Simulation summary

| Crystal | Case | Theory | Remark | B 1s binding energy (referenced to the vacuum level of the adsorbate-free surface, calibrated to one measured line) [eV] |
|---|---|---|---|---|
| hydroxylated monoclinic HfO2(-111), with 2.3 terminal OH and 2.3 bridging OH per nm² | B atom (bonded to 3 C, and to O of the surface) of intact adsorbed BMe3, coverage 0.76 per nm² | HSE06 ΔSCF on r2SCAN+rVV10 geometries | its lab check passed, but had no case like this | 193.40 |